Simulation summary

[DFT-r2SCAN] Y at the Σ7 (21-30)[0001] symmetric tilt grain boundary in hcp Ru, most stable site, one solute atom per 0.61 nm²: solute-to-nearest-Ru distance for the Y solute = 2.80 angstrom, Y solute charge from Bader analysis = 1.63 e, yttrium solute atomic volume from Voronoi analysis = 18.3 Å^3